Computed values

In2O3 in the amorphous phase, O atom (bonded to 3 In at 2.04 to 2.11 Å), defect-free, quenched sample 2
functional: DFT (r2SCAN)
remark: such values missed their lab check; a learned potential made the glass; the sign means little, as η is near 1
¹⁷O quadrupolar coupling constant C_Q: -3.61 MHz
asymmetry parameter η of the electric field gradient tensor: 0.90

bare Mo(110) surface, surface Mo atom (bonded to 10 Mo, and to 2 C and Ru of the adsorbate; 0.1 Å above the adsorbate-free surface's top heavy atom; one of 2 alike) beside intact adsorbed Ru(EtCp)2, coverage 0.89 per nm²
functional: r2SCAN ΔSCF on r2SCAN+rVV10 geometries
remark: its lab check passed, but had no case like this; partly dissociated, with a bond stretched by over 18%
Mo 3d5/2 XPS peak position on a Fermi-referenced binding-energy scale calibrated with one measured line: 227.88 eV
binding energy offset of the molybdenum 3d5/2 photoemission peak from the substrate's own peak: -0.02 eV
Mo 3d5/2 XPS shift due to initial-state effects, measured from the substrate's own peak: -0.02 eV
final-state contribution to the Mo 3d5/2 core-level shift relative to the substrate peak: 0.00 eV